Formula; Space group; System; Functional; Remark; Common logarithm of the equilibrium He-to-host atom ratio in solid solution at 100 °C; Common logarithm of the equilibrium He-to-host atom ratio in solid solution at 400 °C; Common logarithm of the equilibrium He-to-host atom ratio in solid solution at 800 °C
iridium (Ir); Fm3̄m; Heᵢ, in equilibrium with helium at 1 bar, assuming no compound precipitates; RPBE on rescaled r2SCAN geometries; not checked against measurements; -95.3; -55.0; -36.4